Simulation summary

Crystal & Space group & Theory & Hole conductivity effective mass (directional harmonic mean) [m0] & G$_{VRH}$ [GPa] & Aggregate Young's modulus Y (VRH) [GPa] & Maximum zone-centre vibrational frequency of the computational cell [cm^-1] & Enthalpy of mixing ΔH$_{mix}$ from the Cmme end members CsAuZnSe$_{2}$ and CsAuZnTe$_{2}$ [meV atom⁻¹] & Isotropic Poisson ratio (VRH) \\
\hline
monoclinic Zn$_{2}$Au$_{2}$Cs$_{2}$Te$_{3}$Se & Cm & PBEsol & 0.560 & 6.33 & 17.10 & 216.7 & 2.977 & 0.350 \\